Ga3Al2P3As2 (space group R3m) was studied in DFT-r2SCAN, where its minimum optical phonon frequency ω_min at the Γ point (imaginary modes negative) equals 55.53 cm^-1, its κl,avg (300 K) equals 34.80 W/(m K), its lattice contribution to the thermal conductivity normal to the c axis at 300 K equals 41.34 W/(m K), its κL,c(300 K) equals 21.73 W/(m K) and its average lattice thermal conductivity of the isotopically pure crystal at 300 K equals 35.51 W/(m K).

Within optB86b-vdW, N4S5 (space group P21) (remark: doubtful: it includes the strain energy of another functional's geometry) is found to have a ΔEf of 0.50 eV/atom.

HfSnPt2Se8 (space group P2/m) was studied in r2SCAN+D3(BJ), where its hole eff. mass (directional harmonic avg.) equals 0.488 m_e.

Within PBEsol+D3, BeZnSe2 (space group I-42d) is found to have a calculated direct gap Eg,dir of 2.529 eV.

Within DFT (LDA), Ta2IrCo3 (space group R-3m) is found to have an electronic DOS in a window of about ±0.2 eV centered on the Fermi energy of 1.374 states/eV per atom, a spin polarization around the Fermi energy of -37.36 % and a highest spin moment of any atom of 0.563 Bohr magnetons.

Within PET-MAD-S 1.6 (machine-learned potential), disilicon carbide (space group I-4m2) is found to have a cell volume per atom of 12.8 Å³/atom.

Pd6CuAu2Zn3 (space group Cmmm) (external pressure of 20 GPa) was studied in vdW-DF2, where its cell volume per atom equals 14.7 Å³/atom.

Within DFT-r2SCAN, Al3NPAs (space group Imm2) (at 2.5 GPa) is found to have a length of lattice vector a of 3.655 Å, a b-axis lattice constant of 3.658 Å, a lattice constant c of 14.98 Å, a density ρ of 3.331 g/cm3, a mean distance to the closest neighbouring atom of 2.167 Å and a d_min(As–first shell) of 2.363 Å.

Within AM05, C15 Cr2Zr (space group Fd-3m) is found to have an electronic DOS in a window of about ±0.2 eV centered on the Fermi energy of 0.680 states/eV per atom.

La4SiSeS2 (space group P2/m) (at the lattice parameters of Y4SiSeS2) was studied in DFT-HSE06, where its calculated band gap equals 0.00 eV.

lanthanum yttrium oxide (space group C2/m) was studied in DFT-r2SCAN, where its maximum zone-centre vibrational frequency of the computational cell equals 562.1 cm^-1.

Co2PtPdSi2 (space group P4mm) (under uniaxial strain of +0.75% in the [110] direction) was studied in DFT-PBEsol, where its cell volume per atom equals 12.4 Å³/atom.

Within DFT-r2SCAN, Sr2CuInO3S (space group P4/nmm) (+1.6% (001) biaxial strain, out-of-plane dimension fixed) (remark: without LO-TO splitting) is found to have a highest-frequency Γ mode without LO–TO splitting of 605 cm^-1.

V6PtAl (space group Pm-3) was studied in r2SCAN+SOC, where its ΔEf equals -0.37 eV/atom.

MgCdZn2TeSe3 (space group Cm) (+1.5% shear strain between [010] and [001]) was studied in DFT-PBEsol (remark: doubtful), where its total (electronic + ionic) dielectric constant equals 10.1.

SrCaCdAsSb (space group Cmc21) (under uniaxial strain of +2% in the [100] direction) was studied in DFT-HSE06, where its calculated direct gap Eg,dir equals 1.208 eV, its elastic strain energy equals 2.751 meV atom⁻¹ and its uniaxial tensile stress (negative in compression) equals 1.480 GPa.

Within PET-MAD-S 1.6+D3(BJ) (machine-learned potential), K5H4F (space group Immm) (remark: without LO-TO splitting) is found to have a highest-frequency Γ mode without LO–TO splitting of 786 cm^-1.

TlSe-type InGaTe2 (under biaxial strain of -2% in the (110) plane) was studied in DFT-r2SCAN, where its length of lattice vector a equals 8.520 Å, its lattice constant c equals 6.649 Å, its density ρ equals 6.056 g/cm3, its mean distance to the closest neighbouring atom equals 2.811 Å, its d_min(In–first shell) equals 3.325 Å and its longest In bond length in the first coordination shell equals 3.603 Å.

ZnAlBO4 (space group I-4) (external pressure of 8 GPa) was studied in DFT-r2SCAN, where its minimum optical phonon frequency ω_min at the Γ point (imaginary modes negative) equals 196.0 cm^-1, its mean electronic dielectric constant ε∞ equals 2.970, its long-wavelength index of refraction (isotropic average) equals 1.723 and its birefringence Δn (ne − no) equals -0.004.

Within DFT-PBEsol, La4Se3S3 (space group Pmc21) is found to have a ΔEf of -2.14 eV/atom.

Within DFT-r2SCAN, Zn2GaAl3O8 (space group R-3m) is found to have an electron effective mass of 0.34 m_e.

VTiCN (space group R3m) was studied in DFT-PBEsol, where its cell volume per atom equals 9.1 Å³/atom.

Within DFT-PBEsol, Mg2ZnC3N6 (space group C2/m) (external pressure of 4 GPa) (remark: without LO-TO splitting) is found to have a highest-frequency Γ mode without LO–TO splitting of 2125 cm^-1.

CsScGeBr6 (space group P312) (external pressure of 2 GPa) was studied in DSH, where its calculated direct gap Eg,dir equals 4.699 eV.